Crystal, Space group, Theory, Result
Ta4GeB3, "P6_3/mmc, no. 194", DFT-r2SCAN, ρ × λ (worst axis) 20.6 ×10⁻¹⁶ Ω m²
ordered Sr0.5Ca0.5Pd, "P4/mmm, no. 123", DFT-r2SCAN, width of the energy range where the principal components of Re ε differ in sign 0.00 eV; average interband ε₂ between 800 and 2500 nm 34